{"compound": "BaLaCuSe3", "space_group": "Cmcm", "method": "PBEsol", "electron effective mass m* [m_0]": 0.69}
{"compound": "GaAl5As5Sb", "space_group": "P3m1", "method": "r²SCAN", "electron effective mass m* [m_0]": 0.11}
{"compound": "Ba2InBiO6", "space_group": "R-3", "method": "HSE06", "electron effective mass m* [m_0]": 0.26}
{"compound": "SnGe3Se8", "space_group": "P-4", "method": "GLLB-SC", "electron effective mass m* [m_0]": 0.52}
{"compound": "Sr4N2Se", "space_group": "Cmcm", "method": "r²SCAN", "electron effective mass m* [m_0]": 0.30}
{"compound": "MgZnGe2P4", "space_group": "I-4", "method": "PBEsol", "electron effective mass m* [m_0]": 0.21}
{"compound": "Ba2SrZn3O6", "space_group": "C2", "method": "vdW-DF-cx", "electron effective mass m* [m_0]": 0.36}
{"compound": "ScBi2SbS6", "space_group": "P1", "method": "r²SCAN", "remark": "doubtful", "electron effective mass m* [m_0]": 0.70}
{"compound": "Zn3SeTe2", "space_group": "P6_3mc", "method": "r²SCAN", "electron effective mass m* [m_0]": 0.14}
{"compound": "CdZn2SeTe2", "space_group": "P2", "method": "LAK", "electron effective mass m* [m_0]": 0.10}
{"compound": "Zn2ZrO4", "space_group": "Pbam", "method": "PBEsol", "electron effective mass m* [m_0]": 0.34}
{"compound": "Al2NP", "space_group": "Pmc2_1", "method": "PBEsol", "electron effective mass m* [m_0]": 0.24}